r2SCAN molecular dynamics gives one impact of a neutral 35 eV Ar atom on Si(100)-(2×1), with one F on each dimer atom (incident along the normal, aimed at a point 0.1 Å from the highest Si atom, on a line that passes 0.59 Å from F 1.5 Å above the top and 0.10 Å from Si at the top, slab at 0 K, depths below the host's highest atom, negative above it) (remark: one trajectory, not a mean) a potential energy gain after 33.1 fs of 4.96 eV, a potential energy gain after 45.2 fs of 8.88 eV, a potential energy gain after 70.8 fs of 20.87 eV, a potential energy gain after 111.2 fs of 20.59 eV, a potential energy gain after 186.1 fs of 20.81 eV and a potential energy gain after 216.1 fs of 17.94 eV. r2SCAN molecular dynamics gives one impact of a neutral 25 eV Ar atom on HfO2(-111) (monoclinic, clean surface) (incident along the normal, aimed at a point 0.1 Å from the highest Hf atom, on a line that passes 1.69 Å from O at the top and 0.10 Å from Hf 0.9 Å below the top, slab at 0 K, depths below the host's highest atom, negative above it) (remark: one trajectory, not a mean) a potential energy gain after 39.4 fs of 3.87 eV, a potential energy gain after 48.5 fs of 3.63 eV, a potential energy gain after 57.3 fs of 5.09 eV, a potential energy gain after 66.1 fs of 5.67 eV, a potential energy gain after 108 fs of 9.61 eV and a potential energy gain after 150 fs of 9.32 eV.